Calculated properties

According to r2SCAN meta-GGA, an In atom (with a share of the trapped electrons; neighbours O at 2.09, 2.31, 2.35 and 2.45 Å; nearest metal Ga at 2.82 Å; 1.87 Å from the defect) at an O vacancy (charge 0; the missing O was bonded to 1 In and 2 Ga; nearest metals Ga at 1.7 Å, In at 1.9 Å, Ga at 2.4 Å, In at 3.3 Å and Ga at 3.4 Å) in amorphous InGaZnO4 generated with a cooling rate of 3 K/ps (remark: a learned potential made the glass) has a change in s-orbital occupation in the atomic sphere relative to the same atom in the defect-free structure of 0.15.